DFT results

evGW0@r2SCAN gives ordered Ga₀.₅Al₀.₅As [Pmc2₁] a calculated electronic band gap of 1.9 eV.